DFT results

copper aluminum germanide CuAlGe [F$\bar{4}$3m], neutral Cu on the Al site, 24-atom simulation cell / HSE12s / near-Fermi-level density of states (DOS, window half-width ≈ 0.4 eV): 0.243 states/eV per atom
ordered AlAs$_{0.5}$Sb$_{0.5}$ [R$\bar{3}$m] / GGA-PBEsol / cell volume per atom: 20.5 Å³ per atom
Hf3Ti2S10 [C2/m], sheet, 1 layer / rVV10 / electron affinity χ: 5.77 eV
Sc$_{3}$CoCu$_{2}$ intermetallic [P4/mmm], (101) face, 9.0 Å thick film / HSE / calculated band gap E$_{g}$: 0.00 eV
beta-gallium sesquioxide, Ca-for-Ga substitution (4-fold site), 1-in-12 replacement / HSE12 / calculated widest band gap in the vicinity of the Fermi level: 2.331 eV / calculated HOMO-LUMO energy gap ΔE$_{HL}$: 2.231 eV / total magnetization of the cell: 1 μ_B / largest atomic spin magnetic moment: 0.761 μ_B; vs measured: undoped Ga2O3 (β, C2/m): band gap = 4.8 eV (298 K)
wurtzite cadmium(II) telluride, Ta-for-Cd substitution, 1-in-18 replacement / TASK (remark: doubtful: the moment doesn't fit the electron count, so bands are partly filled on this k-mesh) / total magnetization of the cell: 2.763 μ_B / largest atomic spin magnetic moment: 1.792 μ_B
CoCl3, neutral Co vacancy in a sheet, 32-atom cell / GGA-PBEsol / total magnetization of the cell: 3 μ_B / largest atomic spin magnetic moment: 0.477 μ_B
magnesium silver titanium selenide MgAg$_{2}$TiSe$_{4}$ [I$\bar{4}$], (100) face, 11.8 Å thick film / HSE / ionization potential (IP): 6.53 eV
HfPd3Ga2 [P-3m1], Cd substituting for Pd (next to 7 Ga, 1 Hf and 6 Pd), 1 in 18 / HSEsol / near-Fermi-level density of states (DOS, window half-width ≈ 0.4 eV): 0.358 states/eV per atom
ordered Hf$_{0.8}$Ti$_{0.2}$S$_{0.2}$Se$_{1.8}$, 2D form / rSCAN / electron affinity χ: 5.29 eV
AlP3 [R-3m], (11-20) surface, 10.6 Å film / LDA / electron affinity χ: 5.08 eV
hafnium ruthenium carbide Hf$_{2}$Ru$_{6}$C [Fm$\bar{3}$m] / HSE / near-Fermi-level density of states (DOS, window half-width ≈ 0.4 eV): 0.568 states/eV per atom
lithium hafnium bromide Li$_{2}$HfBr$_{6}$ [P$\bar{3}$1m], 2D form, 1 ML / HSE06+D3 / average nearest-neighbor distance: 2.634 Å / vertical distance between the top and bottom atoms: 3.010 Å / unit-cell parameter a: 6.681 Å
HfSn$_{3}$S$_{7}$Se [R3m], neutral Sn self-interstitial, 24-atom simulation cell / HSE / calculated HOMO-LUMO energy gap ΔE$_{HL}$: 0.000 eV
TiW$_{2}$MoAl$_{12}$ intermetallic [Pmm2], neutral vacancy on the Al sublattice (site 7 of 8), 32-atom supercell, elemental reference states / SOGGA (remark: doubtful: it includes the strain energy of another functional's geometry) / formation energy: 1.47 eV
HfTiPd2Ge4 [P4mm] / PBEsol+DMFT / long-time d-shell moment in the paramagnet (maximum over sites): 0.160 μ_B / largest equal-time local magnetic moment of any d shell: 1.630 μ_B / mass enhancement m*/m: 1.079